DFT results

We ran HSE06 ΔSCF on r2SCAN+rVV10 geometries on an O atom (in O4Ru; bonded to Ru, and to 2 Si of the surface; O-Ru 2.17 Å, O-surface Si 1.67 to 1.68 Å; one of 2 alike) of reacted RuO4 (split into Ru (on Si) and 4 × O (on Si)) on Si(100)-(2×1), with one Cl on each dimer atom (coverage 0.85 per nm²) (remark: its lab check passed, but had no case like this; other products may be lower) and found that its binding energy Eb of the oxygen 1s level with respect to the vacuum level of the surface without adsorbates (calibrated to one measured line) is 537.78 eV.
We ran r2SCAN on PBEsol geometries on amorphous W80C20 (melt-quenched) (remark: a learned potential made the glass) and found that its approximate W contribution to the projected density of states at the Fermi level is 97 % and its approximate C contribution to the projected density of states at the Fermi level is 3 %.
When the B2H6/AlN(10-10) adsorption system with a bare substrate (molecular adsorbate, areal density 1.08 nm⁻²) is calculated with r2SCAN+rVV10 (remark: at best metastable, as a reacted form is lower in r2SCAN+rVV10), the deformation energy of the surface is 0.05 eV, the deformation energy of the adsorbate is 0.10 eV, the interaction energy of the deformed adsorbate and surface is -1.05 eV and the nonlocal correlation contribution to the adsorption energy (dispersion) is -0.23 eV.
We ran HSE06//r2SCAN+rVV10 on H-adsorbed β-Ga2O3(010) (rearranged, initially bare, 7.3 atoms/nm²) (surface unit cell of 1.37 nm²) (remark: a rebuilt layer, which a real surface needn't reach) and found that its highest occupied energy level in the top half of the slab with respect to vacuum is -7.17 eV and its LUMO energy of the top half of the slab with respect to the vacuum level is -2.38 eV.
When a full inhibitor layer of tris(dimethylamino)(methyl)silane (bound by SiMe(NMe2)3 + H* → SiC5H15N2* + C2H7N) on SiOCH model surface of methylated a-SiO2 (2.8 Si-CH3/nm², 1.4 OH/nm²) (inhibitor coverage 0.7 nm⁻² (molecules), 1.45 nm² cell) is calculated with r2SCAN+rVV10 (remark: another form might fill its gaps; one patch of a glass that a learned potential made; the slab may have a lower form), the fractional surface coverage by the molecules' van der Waals spheres is 0.31, the largest pinhole diameter is 8.7 angstrom and the average height of each molecule's highest atom above the surface is 3.9 angstrom.
When aqueous-phase Si–Si bond scission in the SiH2(SiH3)-SiH3 cluster model of Si through acid hydrolysis by H3O⁺ (with 3 extra water molecules treated explicitly, 1 mol L⁻¹ etchant, direct pathway involving no adduct) is calculated with ωB97M-V/C-PCM//B3LYP-D4 (remark: this method missed its lab check; the change with temperature is unreliable; probably too high, as the hydronium must stay beside the bond), the common logarithm of the transition-state theory (TST) rate per bond per second in 1 molar etchant at 80 °C is -16.1 and the common logarithm of the transition-state theory (TST) rate per bond per second in 1 molar etchant at 160 °C is -12.5.
When the reaction Si-O + H2O → Si-OH + H-O of one molecule with one Si-O bond in amorphous SiOCN with 11 at.% H (Si40O40N18C10H14 model) (at one 1.63 Å bond picked as typical, with the attacked Si bonded to 2 O, 1 N and 1 C, and the leaving O to 2 Si at an angle of 126° to the bond, in the product) is calculated with r2SCAN+rVV10 (remark: the glass is a bond-switching model; the attacked bond doesn't fully break), the Si–O distance (attacked atom to leaving atom) is 1.93 angstrom, the interatomic distance from the attacked Si center to the O of the reacting molecule is 1.69 angstrom, the O–H distance (O from the molecule, H the transferred atom) is 1.83 angstrom and the distance between the leaving O and the transferred H is 0.99 angstrom.
We ran optB88-vdW//r2SCAN+rVV10 on the reaction MoCl5 → MoCl4* + Cl* at a full inhibitor layer of butanoic acid (bound by nPrCOOH → C4H7O* + O* + ½ H2; 3.9 per nm²) on clean (110) facet of Mo (1.54 nm² surface unit cell) (remark: not checked against measurements; the inhibitors move aside, over an unknown barrier; the top may be a constrained point on the way into the layer) and found that its TS energy relative to separated reactants is -1.06 eV.
When the etch step (*Ge)SiH3 → *GeH + SiH2(g) (SiH2 leaving; once the site has reacted with 2 H2) on (2×1)-reconstructed Si0.5Ge0.5(100) surface with each dimer atom terminated by one hydrogen atom (starting coordination of the Si site: 3 H at 1.48, 1.48, 1.49 Å + 1 Ge at 2.39 Å, scissile bonds 1.48 and 2.39 Å, A_cell = 1.22 nm²) is calculated with r2SCAN+rVV10 (remark: this method missed its lab check on barriers; a lower path may exist; may include the relief of strain in an etched pit; no saddle was found; one random arrangement of the alloy), the activation energy Ea is 2.97 eV.
When interstitial Mo in TiN in Fm-3m is calculated with optB86b-vdW on r2SCAN geometries (remark: not checked against measurements), the heat of solution of Mo from bulk molybdenum is 10.38 eV.
When a Hf dopant on an Al site in zinc-blende AlAs (+1 charge state, 1 × 10²⁰ defects per cm³, excluding phonon scattering by free carriers) is calculated with HSE06 (partly with r2SCAN force constants) + T-matrix and Boltzmann transport (remark: the same calculation in r2SCAN missed its lab check on dopants that give free carriers; the defect's scattering is probably a little low), the average inverse phonon lifetime due to defects at 0.5 THz is 0.11 ns⁻¹, the average inverse phonon lifetime due to defects at 1 THz is 2.8 ns⁻¹, the average inverse phonon lifetime due to defects at 1.5 THz is 65 ns⁻¹, the average inverse phonon lifetime due to defects at 2 THz is 180 ns⁻¹, the average inverse phonon lifetime due to defects at 3 THz is 73 ns⁻¹ and the average inverse phonon lifetime due to defects at 4 THz is 62 ns⁻¹.
We ran CCSD(T)//ωB97X-D3(BJ) on the gas-phase reaction HCl + Si(OCH3)(OSiH3)3 → Si(OH)(OSiH3)3 + CH3Cl (second reactant: a molecular model of a methoxy group; surface modeled: silica) (remark: not checked against measurements) and found that its ΔHr(T = 298 K) is -23.4 kJ/mol.